First-principles data

tetragonal Na$_{2}$TlNbO$_{4}$ (sodium thallium niobium oxide) [I$\bar{4}$2m, No. 121], ε$_{biax}$ = +1% in the (110) plane
functional: mBJ
mean electron effective mass: 0.83 m_e

trigonal ordered Mg$_{0.5}$Hg$_{0.25}$Cd$_{0.25}$Te [P3m1, No. 156]
functional: mBEEF
mean electron effective mass: 0.09 m_e

trigonal Al$_{2}$O$_{6}$Te [P$\bar{3}$1m, No. 162], ε$_{biax}$ = -1.5% in the (11$\bar{2}$0) plane
functional: hybrid DFT (HSE06)
mean electron effective mass: 0.36 m_e

GaAsS₄ [I4̄]
functional: DFT (r2SCAN)
mean electron effective mass: 0.85 m_e

SO2 [Aea2]
functional: DFT (r2SCAN)
mean electron effective mass: 2.41 m_e

trigonal K$_{2}$PtF$_{6}$ (potassium hexafluoroplatinate) [P$\bar{3}$m1, No. 164]
functional: SCAN
remark: doubtful
mean electron effective mass: 3.14 m_e

PbMgS2 [P3m1], at 8 GPa
functional: DFT (r2SCAN)
mean electron effective mass: 0.51 m_e

rhombohedral Al$_{4}$As$_{3}$In$_{3}$P$_{4}$ [R3m, No. 160]
functional: DFT (PBEsol)
mean electron effective mass: 0.35 m_e